First-principles data

With HSE06, we obtain for orthorhombic CuRb2Cl4 (Cmce, #64) a computed energy gap of 2.5 eV.

With r2SCAN, we obtain for Ag5AuSn (C2/c) a computed energy gap of 0.0 eV.

Calculations on tetragonal SnRa2O4 (I4/mmm, #139) with HSE06 yield a computed energy gap of 3.8 eV.

With r²SCAN+rVV10, we obtain for monoclinic UNa3Ge2Se6 (C2/m, #12) a computed energy gap of 0.9 eV.

With HSE06, we obtain for triclinic C16H14N2O3S (P-1, #2) a computed energy gap of 3.5 eV.

With GW (G0W0 from r²SCAN), we obtain for Sr3Al3NbSi2O14 (P321) a computed energy gap of 6.7 eV.

With HSE06, we obtain for orthorhombic MgTiO4B (Pmc21, #26) a computed energy gap of 2.9 eV.

Calculations on orthorhombic Ag6InO11N (Fmm2, #42) with HSE06 yield a computed energy gap of 0.0 eV.